[GGA-PBEsol] (110) surface of Al: electron work function = 4.01 eV
[PBE0-D3(BJ)//ωB97X-D3(BJ)] electron-attachment-induced fragmentation of vapor-phase C6F14 into CF3CF2CFCF2CF2CF3⁻ and neutral F, parent molecule: perfluorohexane (remark: not checked against measurements): thermodynamic threshold energy at 0 K = 1.97 eV